Compound, Symmetry, Case, Method, Result
Bi2InSb3Te9, No. 156, "point defect Cd_Bi (site 1 of 2), 1/6 substitution", r2SCAN+rVV10, energy of substitution 0.14 eV
Ni2AuSn2Sb2 (0001) surface, No. 166, 8.8 Å thick film, DFT (LDA), surface energy 0.83 J m⁻²
SrAu4Sb, No. 216, "point defect Sb_Au⁰, 24-site supercell", LAK, DOS near E_F (about ±0.4 eV) 0.271 states/eV per atom
YScAs (100) surface, No. 129, 8.1 Å thick film, DFT (LDA), electron work function 3.54 eV